When CdCu2S2Se2Ti in Fmm2, No. 42 is calculated with PBEsol, the K_0 is 75 GPa.
In the lab, CuI (F-43m) shows a band gap of 2.95 eV (298 K). We ran SCAN0 on CuI in C2/m, No. 12 and found that its theoretical smallest valence-to-conduction band gap at the same k-point is 4.043 eV.
When Po2Rb3Se2Ta in Fmm2, No. 42 is calculated with r²SCAN+D3(BJ)-ATM, the CBM effective mass is 0.95 m_0.
When CoGa2Rh3 in P-3m1, No. 164 is calculated with LDA (remark: doubtful: it includes the strain energy of another functional's geometry), the E_form is -0.41 eV/atom.
When Ca2F6Hg in Immm, No. 71 is calculated with PBEsol, the K_0 is 91 GPa.
When AuMoZr2 in P4/mmm, No. 123 (+2.25% [100]/[001] shear strain) is calculated with MS-PBEl, the theoretical VBM–CBM gap is 0.00 eV.
We ran r²SCAN on CrFeNb6V4 in C2/m, No. 12 and found that its theoretical VBM–CBM gap is 0.00 eV.
We ran RPA@r²SCAN on ordered MgSi0.5Ge0.5O3 in C2/m, No. 12 and found that its E_form is -2.58 eV/atom.
When ordered SnS0.2Se0.6Te0.2 in R3m, No. 160 (under uniaxial strain of +0.75% in the [0001] direction) is calculated with HSE06, the theoretical smallest valence-to-conduction band gap at the same k-point is 0.362 eV, the energy difference ΔE with respect to the unstrained lattice is 0.155 meV per atom and the longitudinal stress in uniaxial tension (+) or compression (−) is 0.200 GPa.
When anhydrite (CaO4S) in Cmcm, No. 63 is calculated with rVV10, the theoretical VBM–CBM gap is 5.96 eV.
When AgMgNaSiTe4 in I-4, No. 82 is calculated with PET-OMat-S (machine-learned potential), the volume is 33.7 A^3/atom.
When Hg3KNa2PSb in R3m, No. 160 is calculated with PBEsol, the E_form is -0.08 eV/atom.